Simulation summary

GGA-PBEsol run on Hf12Ga3SiC8 in P-62m, two widely spaced dopants finished: DOS within ~0.4 eV of EF = 0.240 states/eV per atom, pair association energy (negative favors association) = -0.296 eV